First-principles data

* (100) AlB2N3 surface [Imm2, no. 44], thickness t = 8.2 Å: LDA ionization potential (IP) 5.96 eV